{"compound": "Cd4Zn3S7", "space_group": "Imm2", "system": "Se substituting for S (site 1 of 7), 7.14% Se", "method": "DFT (r2SCAN)", "computed max. energy gap near EF [eV]": 1.735, "computed gap between the highest occupied and lowest unoccupied levels [eV]": 1.735}
{"compound": "NiHgF6", "space_group": "R-3, #148", "system": "Cd substituting for Hg (CdHg), 1 in 4", "method": "RS-DDH", "computed max. energy gap near EF [eV]": 3.332, "computed gap between the highest occupied and lowest unoccupied levels [eV]": 3.332}
{"compound": "AcOBr", "space_group": "P4/nmm", "system": "neutral Ac interstitial, 24-atom cell", "method": "DFT-PBEsol", "computed max. energy gap near EF [eV]": 3.373, "computed gap between the highest occupied and lowest unoccupied levels [eV]": 0.000}
{"compound": "tetragonal zircon BiVO4", "space_group": "I41/amd", "system": "W substituting for V, 12.5% W", "method": "DFT (r2SCAN)", "computed max. energy gap near EF [eV]": 2.462, "computed gap between the highest occupied and lowest unoccupied levels [eV]": 0.495}